We ran scalar-relativistic r2SCAN on the Sc + Os system (two neutral atoms in free space) (lowest electronic state found, relative to the separate atoms) (remark: not checked against measurements; lacks spin-orbit coupling, which matters here) and found that its interaction energy ΔE_int at 1 Å is 129.8 eV, its interaction energy ΔE_int at 1.1 Å is 76.87 eV, its interaction energy ΔE_int at 1.2 Å is 44.39 eV, its interaction energy ΔE_int at 1.3 Å is 24.18 eV, its interaction energy ΔE_int at 1.4 Å is 11.74 eV and its interaction energy ΔE_int at 1.5 Å is 4.332 eV. When the B + Ca system (two neutral atoms in free space) (lowest electronic state found, relative to the separate atoms) is calculated with scalar-relativistic ωB97M-V (remark: not checked against measurements), the interaction energy ΔE_int at 0.8 Å is 68.98 eV, the interaction energy ΔE_int at 0.9 Å is 42.18 eV, the interaction energy ΔE_int at 1 Å is 26.34 eV, the interaction energy ΔE_int at 1.1 Å is 17.05 eV, the interaction energy ΔE_int at 1.2 Å is 11.57 eV and the interaction energy ΔE_int at 1.3 Å is 8.197 eV. When the I + Re system (two neutral atoms in free space) (lowest electronic state found, relative to the separate atoms) is calculated with scalar-relativistic CCSD(T) (remark: not checked against measurements), the interaction energy ΔE_int at 1.1 Å is 209.8 eV. We ran scalar-relativistic CCSD(T) on an isolated pair of neutral Rb and Pb atoms (lowest electronic state found, relative to the separate atoms) (remark: not checked against measurements; lacks spin-orbit coupling, which matters here) and found that its interaction energy ΔE_int at 1.1 Å is 184.5 eV, its interaction energy ΔE_int at 1.2 Å is 124.5 eV, its interaction energy ΔE_int at 1.3 Å is 85.67 eV, its interaction energy ΔE_int at 1.4 Å is 59.73 eV, its interaction energy ΔE_int at 1.5 Å is 42.03 eV and its interaction energy ΔE_int at 1.6 Å is 29.77 eV. We ran scalar-relativistic Hartree-Fock on the S + Pt system (two neutral atoms in free space) (lowest electronic state found, relative to the separate atoms) (remark: not checked against measurements) and found that its interaction energy ΔE_int at 0.3 Å is 7323.2 eV, its interaction energy ΔE_int at 0.35 Å is 4916.7 eV, its interaction energy ΔE_int at 0.4 Å is 3411.2 eV, its interaction energy ΔE_int at 0.45 Å is 2412.4 eV, its interaction energy ΔE_int at 0.5 Å is 1740.5 eV and its interaction energy ΔE_int at 0.6 Å is 966.6 eV. When the Sc + Mn system (two neutral atoms in free space) (lowest electronic state found, relative to the separate atoms) is calculated with scalar-relativistic LDA (remark: not checked against measurements), the interaction energy ΔE_int at 0.2 Å is 9866.8 eV, the interaction energy ΔE_int at 0.25 Å is 6126.7 eV, the interaction energy ΔE_int at 0.3 Å is 3942.6 eV, the interaction energy ΔE_int at 0.35 Å is 2633.7 eV, the interaction energy ΔE_int at 0.4 Å is 1833.1 eV and the interaction energy ΔE_int at 0.45 Å is 1327.1 eV. We ran scalar-relativistic CCSD(T) on the Se + Hg system (two neutral atoms in free space) (lowest electronic state found, relative to the separate atoms) (remark: not checked against measurements) and found that its interaction energy ΔE_int at 1.1 Å is 142.4 eV, its interaction energy ΔE_int at 1.2 Å is 90.04 eV, its interaction energy ΔE_int at 1.3 Å is 57.45 eV, its interaction energy ΔE_int at 1.4 Å is 36.75 eV, its interaction energy ΔE_int at 1.5 Å is 23.38 eV and its interaction energy ΔE_int at 1.6 Å is 14.67 eV. We ran scalar-relativistic Hartree-Fock on the Ge + Ag system (two neutral atoms in free space) (lowest electronic state found, relative to the separate atoms) (remark: not checked against measurements) and found that its interaction energy ΔE_int at 1.3 Å is 42.14 eV, its interaction energy ΔE_int at 1.4 Å is 26.76 eV, its interaction energy ΔE_int at 1.5 Å is 17.08 eV, its interaction energy ΔE_int at 1.6 Å is 10.88 eV, its interaction energy ΔE_int at 1.8 Å is 4.223 eV and its interaction energy ΔE_int at 2 Å is 1.325 eV. When the Be + Ba system (two neutral atoms in free space) (lowest electronic state found, relative to the separate atoms) is calculated with scalar-relativistic PBE0 (remark: not checked against measurements), the interaction energy ΔE_int at 2.6 Å is 0.180 eV. When the Br + Os system (two neutral atoms in free space) (lowest electronic state found, relative to the separate atoms) is calculated with scalar-relativistic PBE0 (remark: not checked against measurements; lacks spin-orbit coupling, which matters here), the interaction energy ΔE_int at 1.8 Å is 1.543 eV, the interaction energy ΔE_int at 2 Å is -1.940 eV and the interaction energy ΔE_int at 2.2 Å is -2.933 eV. When the Ar + Mn system (two neutral atoms in free space) (lowest electronic state found, relative to the separate atoms) is calculated with scalar-relativistic r2SCAN (remark: not checked against measurements), the interaction energy ΔE_int at 0.2 Å is 8615.2 eV, the interaction energy ΔE_int at 0.25 Å is 5419.1 eV, the interaction energy ΔE_int at 0.3 Å is 3550.3 eV, the interaction energy ΔE_int at 0.35 Å is 2405.5 eV, the interaction energy ΔE_int at 0.4 Å is 1673.6 eV and the interaction energy ΔE_int at 0.45 Å is 1202.2 eV. When the Zn + Pt system (two neutral atoms in free space) (lowest electronic state found, relative to the separate atoms) is calculated with scalar-relativistic LDA (remark: not checked against measurements), the interaction energy ΔE_int at 0.8 Å is 462.9 eV and the interaction energy ΔE_int at 0.9 Å is 279.0 eV. We ran scalar-relativistic ωB97M-V on the C + Pb system (two neutral atoms in free space) (lowest electronic state found, relative to the separate atoms) (remark: not checked against measurements; lacks spin-orbit coupling, which matters here) and found that its interaction energy ΔE_int at 1.4 Å is 7.342 eV, its interaction energy ΔE_int at 1.5 Å is 3.474 eV, its interaction energy ΔE_int at 1.6 Å is 1.088 eV, its interaction energy ΔE_int at 1.8 Å is -1.693 eV and its interaction energy ΔE_int at 2 Å is -2.582 eV. When an isolated pair of neutral B and Cu atoms (lowest electronic state found, relative to the separate atoms) is calculated with scalar-relativistic CCSD(T) (remark: not checked against measurements), the interaction energy ΔE_int at 0.8 Å is 53.24 eV, the interaction energy ΔE_int at 0.9 Å is 31.61 eV, the interaction energy ΔE_int at 1 Å is 19.11 eV, the interaction energy ΔE_int at 1.1 Å is 11.39 eV, the interaction energy ΔE_int at 1.2 Å is 6.296 eV and the interaction energy ΔE_int at 1.3 Å is 2.886 eV. When the Cl + Zn system (two neutral atoms in free space) (lowest electronic state found, relative to the separate atoms) is calculated with scalar-relativistic PBE0 (remark: not checked against measurements), the interaction energy ΔE_int at 0.2 Å is 9609.7 eV, the interaction energy ΔE_int at 0.25 Å is 5976.6 eV, the interaction energy ΔE_int at 0.3 Å is 3854.0 eV, the interaction energy ΔE_int at 0.35 Å is 2589.8 eV, the interaction energy ΔE_int at 0.4 Å is 1816.6 eV and the interaction energy ΔE_int at 0.45 Å is 1324.6 eV. When an isolated pair of neutral He and Ca atoms (lowest electronic state found, relative to the separate atoms) is calculated with scalar-relativistic PBE0 (remark: not checked against measurements), the interaction energy ΔE_int at 3.25 Å is 0.084 eV, the interaction energy ΔE_int at 3.5 Å is 0.048 eV and the interaction energy ΔE_int at 3.75 Å is 0.026 eV.